Computed values

Formula & System & Functional & Remark & Result \\
\hline
hydroxylated β-Ga2O3(010) surface (5.8 terminal OH nm⁻², 5.8 bridging OH nm⁻²) & reaction O-H* + O-GaCl2* → (O)2GaCl* + HCl (later ligand exchange; following O-H* + GaCl3 → O-GaCl2* + HCl; the grafted Ga is bonded to one O and two OH of the surface), periodic surface cell, 1.37 nm² & r2SCAN+rVV10 & not checked against measurements & reaction energy (to the separated products) 1.81 eV; reaction energy (to the separated products, at the best site found) 1.62 eV; reaction energy (to the adsorbed products, before desorption) 1.38 eV; desorption energy of the gaseous product 0.44 eV \\
amorphous In-Ga mixed oxide with a molar In-to-Ga ratio of 1:5 & Ga atom (bonded to 5 O; 3.82 Å from the defect) at an O vacancy holding one H (charge +1; as H on metal; the missing O was bonded to 3 Ga; nearest metals Ga at 1.9 Å, Ga at 2.1 Å, Ga at 2.4 Å, Ga at 3.4 Å and Ga at 3.6 Å) & HSE06 on r2SCAN geometries & such values missed their lab check; a learned potential made the glass; includes a lasting rearrangement of the glass & quadrupole coupling C_Q of ⁷¹Ga 12.0 MHz \\
TMCS on bare Ru(10-10) & coverage 1.09 per nm², reacted: split into SiC2H6 (on Ru), CH3 (on Ru) and Cl (on Ru), 1 Si-C and 1 Si-Cl bonds opened & r2SCAN+rVV10 & this method missed its lab check; other products may be lower & reactive adsorption energy from the gas (negative if exothermic) -3.05 eV \\
wurtzite AlN with 33.3% Y on the cation sublattice & (0001) film, +1% biaxial strain, Al32Y16N48 SQS cell, homogeneous polarization switching via the h-BN-like structure & HSE06 on r2SCAN+rVV10 geometries & - & theoretical band gap (at the transition state) 2.61 eV \\
substitutionally Al-doped MgZnO2 (Pmc21, 12.5% of Zn sites, 2.6×10²¹ cm⁻³) & neutral dopants arranged periodically in an ordered alloy, fixed undoped r2SCAN cell, without spin-orbit interaction & r2SCAN & the same calculation in HSE06 missed its lab check & optical effective mass along a (undoped host with as many electrons in rigid bands) 0.591 m_e; optical effective mass along b (undoped host with as many electrons in rigid bands) 0.612 m_e; optical effective mass along c (undoped host with as many electrons in rigid bands) 0.599 m_e \\
α-Al2O3(0001) (initially bare) modified by replacing O with 2 Cl, 5.1 nm⁻² & recoil ejection of AlCl from the surface, kick along the outward normal to the group fragment of 1 Al and 1 Cl as a whole with ligands that it shared with its neighbours, which has 2 Al-O, 2 Al-Cl and 1 Cl-Al bonds to the surface and whose Al lies 4.32 Å below the highest atom, 1.37 nm² cell at 0 K, one trajectory after a recoil of 9.972 eV, the departing fragment being the kicked atoms with any ligands that hung on them, less any that have broken away & r2SCAN molecular dynamics & may be off, as the trajectory didn't conserve energy well & kinetic energy of the departing fragment along the normal (at 9.49 fs) 8.25 eV; kinetic energy of the departing fragment along the normal (at 21.61 fs) 5.34 eV; kinetic energy of the departing fragment along the normal (at 35.12 fs) 3.27 eV; kinetic energy of the departing fragment along the normal (at 53.47 fs) 1.53 eV; kinetic energy of the departing fragment along the normal (at 87.62 fs) 0.35 eV; kinetic energy of the departing fragment along the normal (at 124.42 fs) 0.70 eV \\
Ge(100)-(2×1):H with one H per dimer atom & etch step (*Ge)Ge(OH)3 + HF(g) → *GeH + GeF(OH)3(g) (HF breaking the last Ge-Ge back bond; once the site has reacted with 2 H2O), supercell cross-section 1.28 nm² & RPBE//r2SCAN+rVV10 & r2SCAN+rVV10 missed its lab check on barriers; may include the relief of strain in an etched pit & reverse barrier (from the adsorbed products) 1.98 eV \\
the product complex of the gas-phase protolysis Co(CH2CHCH2)(CO)3 + HN(CH3)2 → Co(N(CH3)2)(CO)3 + CH3CHCH2 & singlet & PW6B95-D3(BJ)//ωB97X-D3(BJ) (ωB97X-V for some structures) & not checked against measurements & enthalpy at 298 K relative to the separated reactants 54.6 kJ/mol \\